First-principles data

An O atom (bonded to 1 In and 2 Ga; 3.32 Å from the defect) at interstitial H (charge +1; as a hydroxyl; nearest metals Ga at 2.3 Å, Ga at 2.5 Å, Ga at 2.6 Å, In at 2.8 Å and In at 2.9 Å) in amorphous In-Ga mixed oxide with a molar In-to-Ga ratio of 1:2 was studied in r2SCAN (remark: not checked against measurements; a learned potential made the glass; without the cell's charged background, about 0.2 eV higher per unit of positive charge; with the core hole its sign may differ), where its O 1s BE shift (initial state only) vs. mean O BE of the defect-free film equals 0.12 eV and its ΔEB(O 1s, initial state) with respect to the same site in the defect-free cell equals 0.01 eV.

An O atom (bonded to 2 In and 1 Zn; 3.77 Å from the defect) at interstitial H (charge +1; as a hydroxyl; nearest metals Zn at 2.3 Å, In at 2.4 Å, In at 2.4 Å, In at 2.6 Å and In at 3.7 Å) in amorphous In-Zn mixed oxide with a molar In-to-Zn ratio of 5:1 was studied in r2SCAN (remark: not checked against measurements; a learned potential made the glass; without the cell's charged background, about 0.2 eV higher per unit of positive charge; with the core hole its sign may differ), where its O 1s BE shift (initial state only) vs. mean O BE of the defect-free film equals -0.41 eV and its ΔEB(O 1s, initial state) with respect to the same site in the defect-free cell equals 0.08 eV.

An O atom (bonded to 3 Ga; 2.33 Å from the defect) at an O vacancy (charge +2; the missing O was bonded to 4 Ga; nearest metals Ga at 2.1 Å, Ga at 2.2 Å, Ga at 2.3 Å, Ga at 2.5 Å and Ga at 3.4 Å) in amorphous Ga2O3 was studied in r2SCAN (remark: not checked against measurements; a learned potential made the glass; without the cell's charged background, about 0.2 eV higher per unit of positive charge; with the core hole its sign may differ), where its O 1s BE shift (initial state only) vs. mean O BE of the defect-free film equals 0.24 eV and its ΔEB(O 1s, initial state) with respect to the same site in the defect-free cell equals 0.72 eV.